Calculated properties

Calculations on vacancy-compensated N-doped Hf$_{0.5}$Zr$_{0.5}$O$_{2}$ (monoclinic, P21/c) with 3.12% N on anion sites and 1.56% vacancies on O sites (stress-free, Hf$_{16}$Zr$_{16}$O$_{61}$N$_{2}$ SQS supercell, one configuration) with hybrid DFT (HSE06) yield an orientationally averaged static dielectric constant, clamped cell of 18.1, a minimum principal value of the static relative permittivity tensor at fixed strain of 15.7, an ε$_{2}$^S (static, ε$_{1}$^S ≤ ε$_{2}$^S ≤ ε$_{3}$^S, principal values) of 18.8 and a largest principal static dielectric constant at fixed strain of 19.9.
Calculations on an anatase TiO$_{2}$ supercell of 8 formula units with 4 Ti replaced by Ga and 2 O vacancies (lowest in energy of the arrangements tried, relaxed to σ$_{ij}$ = 0, P1 space group, ideal anatase frame with a ≤ b, one domain, fixed-strain response at 0 K) with DFT (LDA) (remark: the same calculation in r2SCAN+rVV10 missed its lab check; the anatase cell is probably only metastable; the anatase cell is partly reconstructed) yield an average total (electronic + ionic) dielectric constant of 17.9, a static ε$_{r}$ (E ∥ a) of 13.0, an ε$_{b}$(0) of 21.8 and a static dielectric constant along c of 18.9.
Calculations on HfO$_{2}$ in the tetragonal P42/nmc structure with Al replacing 6.25% of the cations, charge-balanced by vacancies on 1.56% of the O sites (epitaxially strained to the (001) plane of the polar phase at -2% biaxial strain, in its own lowest-energy orientation, single Hf$_{30}$Al$_{2}$O$_{63}$ SQS) with DFT (PBEsol) (remark: the same calculation in r2SCAN+rVV10 missed its lab check; the tetragonal cell is distorted, and is tetragonal only on average) yield an orientationally averaged static dielectric constant, clamped cell of 27.7, a static ε$_{zz}$ at fixed strain (z along both the film normal and the fourfold axis) of 21.2, a minimum principal value of the static relative permittivity tensor at fixed strain of 20.6, an ε$_{2}$^S (static, ε$_{1}$^S ≤ ε$_{2}$^S ≤ ε$_{3}$^S, principal values) of 30.2 and a largest principal static dielectric constant at fixed strain of 32.2.
Calculations on ZrO$_{2}$, tetragonal, S.G. P42/nmc, 6.25% of cation sites occupied by Sn (stress-free, Zr$_{30}$Sn$_{2}$O$_{64}$ SQS supercell, one configuration) with r²SCAN+rVV10 (remark: this method missed its lab check) yield an orientationally averaged static dielectric constant, clamped cell of 52.2, a minimum principal value of the static relative permittivity tensor at fixed strain of 19.0, an ε$_{2}$^S (static, ε$_{1}$^S ≤ ε$_{2}$^S ≤ ε$_{3}$^S, principal values) of 68.4 and a largest principal static dielectric constant at fixed strain of 69.3.
Calculations on HfO$_{2}$ in the tetragonal P42/nmc structure with Cr replacing 18.8% of the cations, charge-balanced by vacancies on 4.69% of the O sites (stress-free, Hf$_{26}$Cr$_{6}$O$_{61}$ SQS supercell, one configuration) with r²SCAN+rVV10 (remark: this method missed its lab check; the tetragonal cell is distorted, and is tetragonal only on average) yield an orientationally averaged static dielectric constant, clamped cell of 23.7, a minimum principal value of the static relative permittivity tensor at fixed strain of 18.8, an ε$_{2}$^S (static, ε$_{1}$^S ≤ ε$_{2}$^S ≤ ε$_{3}$^S, principal values) of 25.0 and a largest principal static dielectric constant at fixed strain of 27.2.
With DFT (LDA), we obtain for the anatase polymorph of TiO$_{2}$ with 1 O-site vacancy and substitution of 1 Ti by Zn per 12 formula units (energetically preferred among the configurations studied, no residual stress, space group No. 8 (Cm), a ≤ b (ideal anatase host axes), monodomain at 0 K with strain held fixed) (remark: the same calculation in r2SCAN+rVV10 missed its lab check) an average total (electronic + ionic) dielectric constant of 34.2, a static ε$_{r}$ (E ∥ a) of 38.2, an ε$_{b}$(0) of 40.3 and a static dielectric constant along c of 24.0.
Calculations on monoclinic (P21/c) ZrO2 with Ti on 6.25% of the cation sites (stress-free, one quasi-random Zr30Ti2O64 cell) with DFT (PBEsol) yield an orientationally averaged static dielectric constant, clamped cell of 21.8, a minimum principal value of the static relative permittivity tensor at fixed strain of 17.4, an ε$_{2}$^S (static, ε$_{1}$^S ≤ ε$_{2}$^S ≤ ε$_{3}$^S, principal values) of 22.7 and a largest principal static dielectric constant at fixed strain of 25.2.
Calculations on (Y, Nb)-codoped t-HfO$_{2}$ (P42/nmc) with dopants on 12.5% and 12.5% of cation sites, respectively (stress-free, Hf$_{24}$Y$_{4}$Nb$_{4}$O$_{64}$ SQS supercell, one configuration) with DFT (r2SCAN) (remark: the same calculation in r2SCAN+rVV10 missed its lab check; the tetragonal cell is distorted, and is tetragonal only on average) yield an orientationally averaged static dielectric constant, clamped cell of 39.2, a minimum principal value of the static relative permittivity tensor at fixed strain of 21.4, an ε$_{2}$^S (static, ε$_{1}$^S ≤ ε$_{2}$^S ≤ ε$_{3}$^S, principal values) of 44.9 and a largest principal static dielectric constant at fixed strain of 51.3.